First-principles data

At the LAK on r²SCAN geometries level, an O atom (bonded to 2 In and 1 Zn at 1.87 to 2.24 Å) in amorphous InGaZnO4 of low density (4.75 g/cm³) (defect-free, quenched sample 8) (remark: such values missed their lab check; a learned potential made the glass) shows a quadrupole coupling C_Q of ¹⁷O of 4.15 MHz.